{"compound": "As substituting for Si at the metastable form of the coincidence interface of Si-terminated NiSi2(111) with N-terminated TiN(111)", "system": "one solute atom per 0.88 nm², matched at 7:12 surface cells, rotated by 10.9°, TiN strained by -2.8% and -2.8%", "method": "RPBE", "remark": "not checked against measurements; an idealized interface, with no sites tried inside the TiN; the clean interface may be only metastable", "energy change on moving the solute from a substitutional site in bulk NiSi2 to the most stable segregation site [eV]": -0.38}
{"compound": "Ni in place of Si at the coincident-lattice interface between the Si-terminated (111) face of NiSi2 and the O-terminated (0001) face of α-quartz SiO2", "system": "one antisite atom per 0.88 nm², matched at 7:4 surface cells, rotated by 19.1°, SiO2 strained by 2.4% and 2.4%", "method": "RPBE", "remark": "not checked against measurements; an idealized interface, with no sites tried inside the SiO2; the partner has distorted", "energy change on moving the solute from a substitutional site in bulk NiSi2 to the most stable segregation site [eV]": 0.42}